DFT results

Task: estimate the r2SCAN result for hexagonal WC (-2.4% uniaxial strain along [1-100]).
Answer: average strain perpendicular to the loading direction 0.532 %

Q: What does r2SCAN give for VMo2Si3C6 in P3m1 (+2% uniaxial strain along [1-100])?
A: The average strain perpendicular to the loading direction is -0.510 %.

Q: What does r2SCAN give for La2Fe2O3S2 in I4/mmm (-1.2% uniaxial strain along [110])?
A: The average strain perpendicular to the loading direction is 0.415 %.

Q: What does r2SCAN give for GaCoF6 in R-3 (-1.5% uniaxial strain along [0001])?
A: The average strain perpendicular to the loading direction is 0.755 %.

Q: What does r2SCAN give for Sc6RuTe2 in P-62m (-1.5% uniaxial strain along [1-100])?
A: The average strain perpendicular to the loading direction is 0.854 %.

Task: estimate the r2SCAN+D3(BJ) result for HfTaSnTe6 in P3m1 (+1.5% uniaxial strain along [1-100]).
Answer: average strain perpendicular to the loading direction -0.399 %

Task: estimate the r2SCAN result for Hf9Ta2NbO3 in P-3m1 (-2.25% uniaxial strain along [0001]).
Answer: average strain perpendicular to the loading direction 0.499 %

Q: What does PBEsol give for Mn2CrGeS6 in R3 (+1.5% uniaxial strain along [0001])?
A: The average strain perpendicular to the loading direction is -0.433 %.

Task: estimate the rev-vdW-DF2 result for MnIr3O8 in R-3m (+1% uniaxial strain along [11-20]).
Answer: average strain perpendicular to the loading direction -0.429 %

Q: What does r2SCAN+D3(BJ) give for TiSnPtSe6 in P3m1 (+1% uniaxial strain along [1-100])?
A: The average strain perpendicular to the loading direction is -0.344 %.

Q: What does r2SCAN+rVV10 give for Zr2Hf2PtSe10 in P3m1 (+1.5% uniaxial strain along [11-20])?
A: The average strain perpendicular to the loading direction is -0.351 %.

Q: What does r2SCAN give for Zr4Pd5In in P4/mmm (+1% uniaxial strain along [110])?
A: The average strain perpendicular to the loading direction is -0.406 %.